Simulation summary

Task: estimate the PET-OMat-S (machine-learned potential) result for Sc2MnRh3 (P-3m1, No. 164).
Answer: incompressibility 135 GPa

Q: What does SevenNet-l3i5 (machine-learned potential) give for TiCoCu (I4mm, No. 107) (at 5 GPa)?
A: The volume is 12.2 Å³/atom.

Task: estimate the PET-OMat-S (machine-learned potential) result for RbCaSbCl6 (P312, No. 149).
Answer: frequency of the lowest Γ-point optical mode (negative values denote imaginary frequencies) 33.54 1/cm

Q: What does MACE-MPA-0 (machine-learned potential) give for HfZr2TiN4 (Fmmm, No. 69)?
A: The volume is 11.5 Å³/atom.

Q: What does DFT-PBEsol give for KFeF6 (R-3)?
A: The volume is 13.9 Å³/atom.

Task: estimate the BEEF-vdW result for Ta2W3Co4 (P-3m1, No. 164).
Answer: total magnetic moment per atom 0.83 Bohr magnetons per atom

Q: What does AM05 give for TaTiNbW4Cr (Cm, No. 8)?
A: The DOS near EF (about ±0.4 eV) is 0.884 states/eV per atom.

Q: What does DFT-r2SCAN give for Ca7In3O2 (Cmmm, No. 65) (at 0.5 GPa)?
A: The a is 4.800 Å, the unit-cell parameter b is 23.84 Å, the lattice parameter c is 4.922 Å, the mass density is 3.873 g/cc, the mean nearest-neighbour distance is 2.603 Å and the shortest O–neighbor distance in the first coordination shell is 2.335 Å.

Q: What does r2SCAN-L give for MgY2GaO (P4/mmm, No. 123)?
A: The DOS near EF (about ±0.2 eV) is 0.632 states/eV per atom.

Q: What does DFT-r2SCAN give for Ni3PdPt4Pb4 (Cm, No. 8)?
A: The DOS near EF (about ±0.4 eV) is 0.729 states/eV per atom.

Task: estimate the PBEsol+D3 result for K3NaAu2Sb2 (Pm) (remark: doubtful: it includes the strain energy of another functional's geometry).
Answer: E_f -0.39 eV per atom

Q: What does r2SCAN+rVV10 give for PtSi2O4 (P21/c, No. 14)?
A: The hole effective mass (harmonic mean over directions) is 0.658 m_e and the median photon energy hν for optical transitions is 6.966 eV.

Task: estimate the DFT-PBEsol result for L12 Ni3Au.
Answer: volume 12.1 Å³/atom

Q: What does r2SCAN+D3(BJ) give for C6H17SbN2O5 (P-1)?
A: The me* is 1.19 m_e.

Task: estimate the PET-MAD-S 1.6 (machine-learned potential) result for WMo4Al3 (I4/mcm).
Answer: incompressibility 196 GPa

Task: estimate the PET-OMAD-S (machine-learned potential) result for MgLi8 (I4/mmm, No. 139) (remark: doubtful: it relaxed to a cell whose proportions differ from the given one's by over 8%).
Answer: single-crystal elastic constant C44 14.20 GPa, Poisson's ratio (Hill) 0.279, vL (polycrystal) 6.115 km/s, transverse acoustic velocity vT in polycrystalline form 3.384 km/s and ΘD (elastic) 412.7 K